Computed values

* La$_2$Pd$_3$Ge$_5$ (C2/c, no. 15), neutral interstitial germanium (Ge$_{\mathrm{i}}$), 40-atom supercell, referenced to the pure elements: DFT-r2SCAN formation energy 3.17 eV
* ScAsTe (P4/nmm, no. 129), neutral tellurium vacancy (V$_{\mathrm{Te}}$), 24-atom supercell, referenced to the pure elements: DFT-r2SCAN formation energy 1.41 eV
* Ca$_2$Zn$_2$Bi$_3$ (P$\bar{1}$, no. 2), neutral interstitial bismuth (Bi$_{\mathrm{i}}$), 28-atom supercell, referenced to the pure elements: PET-OMAD-S (machine-learned potential) formation energy 0.95 eV
* Ti$_3$VGe$_4$Si$_4$ (C2, no. 5), neutral silicon antisite on the germanium site (Si$_{\mathrm{Ge}}$) (next to 3 Ge, 2 Si, 2 Ti and 3 V), 36-atom supercell, referenced to the pure elements: DFT (LDA) (remark: doubtful: it includes the strain energy of another functional's geometry) formation energy -0.19 eV
* Sc2InAl3N6 (P-3m1), neutral Sc-on-Al antisite (site 2 of 2), 48-atom cell, from the pure elements: PET-OMat-S (machine-learned potential) formation energy -1.12 eV
* Ba$_8$AgAs$_5$ (I$\bar{4}$, no. 82), neutral barium vacancy (V$_{\mathrm{Ba}}$) (site 2 of 2), 28-atom supercell, referenced to the pure elements: LAK (remark: doubtful: it includes the strain energy of another functional's geometry) formation energy 2.20 eV
* Hf4MoPd3 (P4/mmm), neutral Hf vacancy (8-fold site), 32-atom cell, from the pure elements: DFT-r2SCAN formation energy 1.67 eV
* Na$_2$LaYSe$_4$ (P2/m, no. 10), neutral sodium vacancy (V$_{\mathrm{Na}}$) (site 2 of 2), 32-atom supercell, referenced to the pure elements: DFT-PBEsol formation energy 3.34 eV